DFT results

Within PBEsol on HSE06 geometries, the Sb–vacancy pair (E center) (SbSi–VSi) in Si (charge -2, spin 1/2, about D3d symmetry, nucleus: Si with 4 Si at 2.36 to 2.38 Å, 3.95 Å from the atom with the most spin, mean of 6 alike) (remark: probably depends on the cell's size; sensitive to the k-mesh; rough, as it's sensitive to the k-mesh; the isotropic part lacks core polarization) is found to have a Si-29 contact hyperfine constant of -2.62 MHz and an axial component b of the ²⁹Si hyperfine tensor (A∥ = a + 2b) of -0.84 MHz.
Zr on Si's site next to a vacancy of O in α-quartz SiO2 [P3221] (charge +1, spin 1/2, about C1 symmetry, nucleus: Si with 3 O at 1.58 to 1.59 Å, with the most spin) was studied in r2SCAN on HSE06 geometries (remark: this charge is never the stable one; the isotropic part lacks core polarization), where its Si-29 contact hyperfine constant equals -396 MHz and its axial component b of the ²⁹Si hyperfine tensor (A∥ = a + 2b) equals -31.6 MHz.
Within DD-PBE0 on HSE06 geometries, a missing N atom (VN) in beta-Si3N4 (charge +2, spin 1/2, on the N site with 3 Si at a mean 1.73 Å, about Cs symmetry, nucleus: Si with 3 N at 1.68 Å, with the most spin) (remark: this charge is never the stable one; the isotropic part lacks core polarization) is found to have a Si-29 contact hyperfine constant of -92.1 MHz and an axial component b of the ²⁹Si hyperfine tensor (A∥ = a + 2b) of -14.1 MHz.
Within r2SCAN on HSE06 geometries, Mn on Si's site in 4H-SiC [P63mc] (4H polytype, charge +1, spin 1, on the hexagonal site of Si, about C3v symmetry, nucleus: Si with 4 C at 1.87 to 1.90 Å, 3.11 Å from the atom with the most spin, mean of 3 alike) (remark: may be spin-contaminated; the isotropic part lacks core polarization) is found to have a Si-29 contact hyperfine constant of -9.10 MHz and an axial component b of the ²⁹Si hyperfine tensor (A∥ = a + 2b) of -1.09 MHz.